DFT results

amorphous InGaZnO4 of low density (5.53 g/cm³), In atom (bonded to 5 O; to 6 O without the defect; 2.51 Å from the defect) at an O vacancy holding one H (charge +1; as H on metal; the missing O was bonded to 4 In; nearest metals In at 2.2 Å, In at 2.3 Å, In at 2.5 Å, In at 2.5 Å and Ga at 3.5 Å) by HSE06 on r2SCAN geometries (remark: such values missed their lab check, which had only other elements; a learned potential made the glass) => QCC C_Q for In-115 256 MHz
La2Si2O7 (amorphous), reaction Si-O + H2O → Si-OH + H-O of one molecule with one Si-O bond, at one 1.61 Å bond picked for a low transition state, with the attacked Si bonded to 4 O, and the leaving O to 1 Si and 2 La at angles of 115° and 144° to the bond by PBE0-D3(BJ) on r2SCAN+rVV10 geometries (remark: barely checked against measurements; a learned potential made the glass; other bonds change too; probably about 0.2 eV too low, to judge by coupled cluster on molecules; the search is unsure in glasses with a metal; the highest of 2 saddles; includes the molecule's move from another atom, where it may react more easily; the attacked bond doesn't fully break) => barrier to reaction from the molecule's energetically most favourable state beside the bond 0.55 eV
clean Cu(111), HfCl4 adsorbed on a full inhibitor layer of benzenethiol (bound by PhSH → C6H5S* + ½ H2; 5.4 per nm²), 1.48 nm² cell, gas at 10 Pa by transition-state theory on r2SCAN+rVV10 (remark: not checked against measurements; with estimated vibrations) => log10 θ_mol,eq (fractional, non-reactive) at 250 °C -10.2
aqueous cleavage of the Si-N bond of Si(OH)2-NH in the ring Si(OH)2NH(SiH2NH) (a cluster model of silicon nitride) by water, 3 further explicit waters, in pure water, associative path by DLPNO-CCSD(T)/CBS//B3LYP-D4 plus ωB97M-V/SMD solvation (remark: this method missed its lab check; in ωB97M-V/SMD it lies below a neighboring minimum, so is no barrier from that side) => G(TS2) − ΣG(isolated reactants) for Si–N bond breaking with 3 H transfers at 25 °C 39.5 kJ mol⁻¹
reaction H2O* + O* → 2 OH* on Mo(110) precovered with 10.7 O per nm², 1.12 nm² cell by r2SCAN+rVV10//rev-vdW-DF2 (remark: the same calculation in rev-vdW-DF2 missed its lab check on clean surfaces' barriers; the layer rearranges into a lower form than its reference; the layer has a lower arrangement that the search missed) => ETS − EIS, with the reactants adsorbed separately as the initial state 0.45 eV
α-cristobalite SiO2(101) surface with 4.9 single silanol groups per nm², band of the scissor of CH2 bonded to C and Si (one mode per cell) at the reacting site after the step O-H* + Si(nPr)(OMe)3 → O-Si(nPr)(OMe)2* + MeOH, 1.6 nm² cell by rev-vdW-DF2 (remark: such values missed their lab check in r2SCAN+rVV10; the product may have lower forms) => ν̃_harm 1391 1/cm
CHCC* dissociation to CH* and C2* on Si-precovered, Si-terminated CoSi2(111) (16.1 added atoms/nm²), 1.12 nm² cell by r2SCAN+rVV10//rev-vdW-DF2 (remark: not checked against measurements; the products may have a lower form, or attract) => ΔE_rxn (species adsorbed separately) 1.71 eV
hydroxylated α-Al2O3(0001), with 15.3 bridging OH per nm², O atom (bonded to C and Ti; accepting 2 H bonds from O; one of 4 alike) of intact adsorbed Ti(OiPr)4, coverage 0.73 per nm² by PBEsol ΔSCF on r2SCAN+rVV10 geometries (remark: not checked against measurements) => core-level O 1s binding-energy shift (relative to O bonded to C and Ti in gaseous Ti(OiPr)4) -0.73 eV
gas-phase dissociative electron attachment e⁻ + Si(nPr)(OMe)2 → Si(nPr)(OMe)⁻ + OCH3 by PBE0-D3(BJ)//ωB97X-D3(BJ) (remark: not checked against measurements) => thermochemical threshold Eth(0 K) 3.03 eV
electron-impact cracking of BaH2 gas to BaH⁺ + H + 2e⁻ by r2SCAN-D4//ωB97X-D3(BJ) (remark: not checked against measurements) => thermochemical threshold Eth(0 K) 7.14 eV
chlorinated monoclinic HfO2(-111) surface with 2.3 terminal and 6.9 bridging Cl atoms per nm², HfCl4 adsorbed, 1.31 nm² cell by ωB97M-V//r2SCAN+rVV10 (remark: not checked against measurements; includes the strain of a crowded layer) => energy of molecular adsorption, with negative values meaning bound -0.63 eV
clean W(110), reaction MoF6 → MoF5* + F* at a full inhibitor layer of bis(dimethylamino)dimethylsilane (bound by SiMe2(NMe2)2 → SiC4H12N* + C2H6N*; 1.3 per nm²), 1.48 nm² cell, gas at 10 Pa by transition-state theory on optB88-vdW//r2SCAN+rVV10 (remark: not checked against measurements; an unconfirmed saddle; other bonds change too; the inhibitors move aside, over an unknown barrier; with estimated vibrations) => log10 of the rate constant from the adsorbed state in s⁻¹ at 400 °C 12.4
c-BN, substitutional yttrium impurity at the boron site, neutral, 1e20 defects/cm³, 300 K, relaxation-time approximation by HSE06 (partly with r2SCAN force constants) + T-matrix and Boltzmann transport (remark: the same calculation in r2SCAN missed its lab check; from a small supercell, whose images affect the defect strongly) => frequency below which phonons contribute 50% of κL 12 THz, phonon MFP at 50% thermal conductivity accumulation 83 nm
the reaction Ti(NH3)Br2* → TiBr2* + NH3* on N/Ti-terminated TiN(100) by r2SCAN+rVV10//rev-vdW-DF2 (remark: this method puts whole depositions too far uphill) => ΔE_rxn (species adsorbed separately) 0.03 eV
clean TiSi2(001) with the C54 structure, reaction MoCl5 → MoCl4* + Cl* at a full inhibitor layer of acetic acid (bound by AcOH → C2H3O2* + H*; 3.2 per nm²), less one molecule per cell,, 1.57 nm² cell, gas at 10 Pa by transition-state theory on rev-vdW-DF2//r2SCAN+rVV10 (remark: not checked against measurements; the slab has a lower form; with estimated vibrations) => log10 of the site-normalized net reaction rate in s⁻¹ at 250 °C, with competing channels neglected 4.1, log10 of the site-normalized net reaction rate in s⁻¹ at 400 °C, with competing channels neglected 4.1, log10 of the site-normalized net reaction rate in s⁻¹ at 550 °C, with competing channels neglected 4.0
subsurface interstitial C under the stepped Ir(211) surface, 1.4 C atoms/nm², most stable site up to 2.15 Å deep by r2SCAN+rVV10 on rescaled rev-vdW-DF2 geometries (remark: the same calculation in rev-vdW-DF2 missed its lab check on pure metals) => ΔE_abs of C vs. gas-phase CH4 − 2 H2 (negative = exothermic) 2.57 eV, relative energy (on-surface carbon taken as zero) 1.24 eV
cubic Al in Fm-3m, #225, (111) cleavage through a layer of substitutional Os on Al sites, 3.63 Os per nm² or 1 per 4 primitive cells of the plane, neutral cell, cut between atomic planes 2.30 Å apart by r2SCAN => traction at a rigid opening displacement of 0.25 Å 13.9 GPa, traction at a rigid opening displacement of 0.45 Å 17.4 GPa, traction at a rigid opening displacement of 0.51 Å 17.6 GPa, traction at a rigid opening displacement of 0.65 Å 16.8 GPa, traction at a rigid opening displacement of 0.9 Å 13.4 GPa, traction at a rigid opening displacement of 1.4 Å 7.31 GPa
bare Si(100), with buckled dimers (p(2×2)), surface Si atom (bonded to 3 Si, and to Si of the adsorbate; 0.3 Å below the adsorbate-free surface's top heavy atom) beside reacted SiH3(NiPr2) (split into C6H16NSi (on Si) and H (on Si)), coverage 0.85 per nm² by PBEsol ΔSCF on r2SCAN+rVV10 geometries (remark: its lab check passed, but had no case like this; other products may be lower) => silicon 2p3/2 ionisation energy referred to the adsorbate-free surface's vacuum level after calibration against a single measured line 104.55 eV, Si 2p3/2 binding energy shift relative to the substrate peak 0.21 eV
clean Ru(0001), band of the antisymmetric Ru-O stretch of O bonded to three Ru (2 modes per cell) at the reacting site after the step MoO2Cl2 → MoOCl2* + O*, 1.0 nm² cell by r2SCAN+rVV10 (remark: such values missed their lab check in r2SCAN+rVV10; the product may have lower forms) => intensity-weighted ⟨ν̃_harm⟩ 437 1/cm
HfZrO4 in Pc, Ti on Hf's site, polar orthorhombic phase, Hf and Zr in alternate (001) planes, charge +1, spin 1/2, about C1 symmetry, nucleus: O with 2 Hf at 2.02 to 2.20 Å and 1 Zr at 2.15 Å, 5.08 Å from the atom with the most spin by HSE06 (remark: a lower, rearranged state exists) => a_iso(¹⁷O) -2.51 MHz, oxygen-17 anisotropic hyperfine constant b, defined by A∥ = a + 2b -2.71 MHz, oxygen-17 quadrupole coupling constant (QCC) 1.74 MHz, asymmetry parameter of the electric-field-gradient (EFG) tensor 0.41, local spin population from Voronoi analysis 0.015 electrons, l = 1 component of the spin population in the atom's PAW sphere 0.013 electrons
hydroxylated monoclinic ZrO2(-111), with 4.5 bridging OH per nm², reaction O-H* + GaMe3 → O-GaMe2* + CH4 (first ligand exchange), 1.33 nm² cell by transition-state theory on HSE06-D3(BJ)//r2SCAN+rVV10 (remark: r2SCAN+rVV10 missed its lab check on barriers) => base-10 logarithm of the per-site rate (s⁻¹, per free site) of barrier crossing from the gas at 1 Torr and 300 °C 2.6, base-10 logarithm of the per-site rate (s⁻¹, per free site) of barrier crossing from the gas at 1 Torr and 400 °C 2.1, base-10 logarithm of the rate constant (s⁻¹) at 100 °C, with the adsorbed state as the initial state -0.8, base-10 logarithm of the rate constant (s⁻¹) at 200 °C, with the adsorbed state as the initial state 2.0, base-10 logarithm of the rate constant (s⁻¹) at 300 °C, with the adsorbed state as the initial state 3.8, base-10 logarithm of the rate constant (s⁻¹) at 400 °C, with the adsorbed state as the initial state 5.1
trigonal Pt2Al3 in P-3m1, #164, r2SCAN structure by HSE06 + Boltzmann transport with a constant mean free path (remark: the same calculation in r2SCAN missed its lab check) => nH(295 K) from the magnitude of the mean Hall coefficient 1.44 ×10²² cm⁻³, Hall mobility at 295 K normalized to a 1 nm mean free path 2.54 cm2/V·s
clean Rh(111), ordered monolayer of the thiol C8H18S (R-SH → RS* + ½ H2, R = octyl) by optB88-vdW on rev-vdW-DF2 geometries (remark: this kind of calculation missed its lab check) => coverage Γ of lowest E per molecule (tested at 4.02, 4.6 and 5.36) 4.02 molecules/nm²
amorphous phase of In-Ga-Zn-O with 1:1:2 cation stoichiometry, O atom (neighbours Ga at 1.88 Å (which has 4 O), Zn at 1.94 Å (4 O), Zn at 2.03 Å (5 O), In at 2.26 Å (5 O)), defect-free, quenched sample 6 by r2SCAN ΔSCF (remark: not checked against measurements; a learned potential made the glass) => O 1s core-level binding energy shift relative to the O average in the defect-free film 0.20 eV